Simulation summary

formula & space group & case & functional & remark & result \\
\hline
ordered In$_{0.2}$Ga$_{0.8}$Sb & I-4m2, no. 119 & - & HISS & - & calculated band gap 0.99 eV \\
IrRh$_{4}$Al$_{5}$ & P4/m, no. 83 & - & HSE06 hybrid DFT & - & density of states within about 0.2 eV of the Fermi level 0.190 states/eV per atom \\
PtAu3 & C2/m & - & HSE06 hybrid DFT & - & density of states within about 0.4 eV of the Fermi level 0.304 states/eV per atom \\
CoNi3Al8 & Pm-3m & - & EAM (force field) & - & transverse speed of sound in a polycrystal 2.841 km/s; elastic Debye temperature 386.6 K \\
IrRh2Al3 & Cmmm & - & GGA-PBEsol & - & energy of formation -1.04 eV per atom \\
ordered Sc$_{0.5}$Al$_{0.5}$N & R-3m, no. 166 & under 12 GPa & LAK & - & volume 9.5 Å³ per atom \\
Hf$_{3}$BN$_{2}$ & Immm, no. 71 & - & r2SCAN meta-GGA & - & volume 12.3 Å³ per atom \\
Cd$_{2}$Zn$_{2}$STe$_{2}$Se & Pm, no. 6 & - & HSE06 hybrid DFT & - & calculated band gap 1.03 eV \\
Hf$_{2}$SnZrSe$_{8}$ & P3m1, no. 156 & - & r2SCAN meta-GGA & - & mean electron mass 0.50 electron masses \\
Pd$_{5}$Co & P4/mmm, no. 123 & - & GGA-PBEsol & not the ground state & elastic constant C33 267.4 GPa; elastic constant C44 98.09 GPa; highest zone-centre vibration of the computed cell 252.6 cm⁻¹; largest spin moment on one atom 2.068 μB; Poisson's ratio (Hill average) 0.340; longitudinal speed of sound in a polycrystal 5.105 km/s \\
V2Pt3Zn & P4/mmm & - & GGA-PBEsol & - & lowest optical phonon at the zone centre (negative if imaginary) 67.05 cm⁻¹; resistivity from phonons at 300 K (in the basal plane) 15.56 μΩ cm; resistivity from phonons at 300 K (along c) 16.18 μΩ cm; electron-phonon coupling constant λ 0.339; electrons' mean free path at 300 K 7.686 nm \\
Hf$_{2}$TaCN & R3m, no. 160 & - & HSE06 hybrid DFT & doubtful: it includes the strain energy of another functional's geometry & energy of formation -1.10 eV per atom \\
ZrSn$_{2}$S$_{4}$Se$_{2}$ & P3m1, no. 156 & -1.5% [11-20] uniaxial strain & HSE06+D3(BJ) & - & calculated band gap 1.02 eV \\
Y$_{4}$Au$_{3}$Li & P4/mmm, no. 123 & - & vdW-DF2 & - & volume 24.6 Å³ per atom \\
IrRhPt$_{4}$Al$_{4}$ & C2/m, no. 12 & - & TM & - & energy of formation -0.73 eV per atom \\
Fr$_{5}$CuO$_{2}$Po & P4/mmm, no. 123 & +0.5% [110] uniaxial strain & HSE06 hybrid DFT & - & calculated band gap 1.30 eV \\
YAu$_{2}$ & I4/mmm, no. 139 & - & GGA-PBEsol & - & resistivity at 300 K 10.3 μΩ cm \\
Ba2Ag2SeTeF2 & P4mm & -1.5% biaxial strain in the (100) plane & HSE06 hybrid DFT & - & calculated smallest direct gap 2.194 eV; energy relative to the unstrained cell 3.019 meV/atom; mean in-plane stress, positive in tension -1.371 GPa \\
AlB2P2As & Imm2 & at 7.5 GPa & r2SCAN meta-GGA & without LO-TO splitting & top optical phonon 750 cm⁻¹ \\
B19 MoIr & Pmma & - & r2SCAN meta-GGA & - & longest distance from Ir to its first shell of neighbours 2.798 Å \\
NbMo$_{4}$Si & Amm2, no. 38 & +2% [001] uniaxial strain & HISS & without LO-TO splitting & top optical phonon 345 cm⁻¹ \\
HfTiAuCu & P4mm & - & r2SCAN meta-GGA & - & volume 16.7 Å³ per atom \\
Ni$_{2}$Ag$_{3}$ & R-3m, no. 166 & - & rVV10 & doubtful & net moment 0.08 μB per atom \\
Pd$_{2}$Cu$_{2}$Sn & I4mm, no. 107 & - & r2SCAN meta-GGA & - & lowest optical phonon at the zone centre (negative if imaginary) 82.42 cm⁻¹ \\